formula	symmetry	case	functional	remark	hole effective mass (harmonic mean over directions) [m0]
SnFBr	P2₁/m	-	TASK	-	0.538
C6N4	P21/c	+1.6% biaxial strain in the (010) plane, other dimensions held	MVS	doubtful	2.301
MgCd₂Te₃ (magnesium cadmium telluride)	Cc	-0.5% uniaxial strain along [010]	DFT (LDA)	-	0.259
CsCdIrCl6	P312	-	HLE17	doubtful	4.070
COSe	R3m	+1.5% biaxial strain in the (10-10) plane	DFT (LDA)	doubtful	1.929
RbLiWO4	P63	-	DFT-PBEsol	doubtful	4.867
C₇H₄I₂Se	P2₁/m	on the lattice of C7H4Br2Se	r2SCAN+D3(BJ)-ATM	doubtful	1.220
HfZrTi₂O₈ (hafnium zirconium titanium oxide)	Cm	-	GLLB-SC	doubtful	1.161